r²SCAN run on additional zirconium atom in the amorphous Ir45Ta55 matrix, geometry-optimized from the largest cavities, site average (remark: a learned potential made the glass) finished: net atomic charge of Zr from Bader analysis, saddle point of the easiest hop = 1.44 e, Bader volume of Zr at the saddle point of the lowest-barrier hop = 13.5 Å3, on-site magnetic moment of zirconium at the saddle point of the lowest-activation-energy hop = 0 μB, d_min(Zr–X), X = any atom, at the lowest-energy-barrier saddle point = 2.60 Å